Simulation summary

Formula; Space group; Theory; Remark; Density [g/cm³]
cubic GdNi2O4; Fd-3m; r²SCAN+U; elastically unstable; 6.77
monoclinic CuTe2Se2; C2/c; r²SCAN+rVV10; -; 6.10
tetragonal Fe4Al; I4/m; r²SCAN; elastically unstable; 6.83
monoclinic CeAcBeN3; P21/m; r²SCAN; -; 7.54
orthorhombic Ga2SnSe4; Cccm; r²SCAN+rVV10; -; 5.37
tetragonal Y2TiIr3Ge4; P-4m2; r²SCAN; -; 10
monoclinic Ca2CoSbO6; P21/c; r²SCAN+U; -; 5.12
monoclinic SrIrF6; C2/m; r²SCAN; -; 6.14
cubic MgRhPtIn; F-43m; r²SCAN; elastically unstable; 11.3
orthorhombic Ba5P2O2; Fmmm; r²SCAN+rVV10; -; 4.65
In4Bi; P-3m1; r²SCAN+rVV10; -; 8.16
RbLaNb2O7; Imma; r²SCAN; -; 5.16
tetragonal La2TiIr3Ge4; P-4m2; r²SCAN; -; 10.3
Ba4ZnSn; C2/c; r²SCAN; -; 4.34
hexagonal Sr3PdSn3Bi2; P-62m; r²SCAN+rVV10; elastically unstable; 7.10
tetragonal MnNiPdAu; I-4m2; r²SCAN; -; 12